amorphous InGaZnO4, O atom (neighbours Ga at 1.82 Å (which has 3 O), Ga at 1.83 Å (4 O), In at 2.17 Å (6 O); 2.75 Å from the defect) at an O vacancy (charge +1; the missing O was bonded to 1 Ga and 3 Zn; nearest metals Ga at 1.6 Å, Zn at 2.0 Å, Zn at 2.7 Å, Zn at 2.8 Å and Ga at 3.6 Å) by LAK on r2SCAN geometries (remark: not checked against measurements; a learned potential made the glass; this form is never the stable one in HSE06) -> isotropic hyperfine interaction constant of the ¹⁷O nucleus -31.4 MHz, principal value of A(¹⁷O) with the smallest magnitude -19.8 MHz, ¹⁷O HFC tensor principal value of intermediate magnitude -20.1 MHz, ¹⁷O hyperfine principal value (largest in magnitude) -54.5 MHz
ordered Mg0.5Zn0.5Ag (Fm-3m, No. 225), DFT-r2SCAN optimised crystal structure by HSE06 + Boltzmann transport with a constant mean free path (remark: the same calculation in r2SCAN missed its lab check) -> ordinary R_H at 295 K (low-field limit, negative if electron-like) 0.556 ×10⁻¹⁰ m³/C
gas-phase dissociative ionization e⁻ + Ir(thd)(CO)2 → Ir(CO)2 + thd⁺ (rearranged) + 2 e⁻, thd: 2,2,6,6-tetramethyl-3,5-heptanedionato by B2GP-PLYP-D3(BJ)//ωB97X-D3(BJ) (remark: not checked against measurements) -> 0 K thermochemical threshold energy 10.87 eV
non-crystalline In-Ga oxide of metal composition In:Ga = 1:5, O atom (bonded to 1 In and 2 Ga; 2.78 Å from the defect) at interstitial H (charge +1; as a hydroxyl; nearest metals In at 2.4 Å, Ga at 2.5 Å, In at 2.6 Å, Ga at 3.0 Å and Ga at 3.4 Å) by HSE06 on r2SCAN geometries (remark: such values missed their lab check; a learned potential made the glass) -> electric quadrupole coupling constant C_Q of the O-17 nucleus 4.82 MHz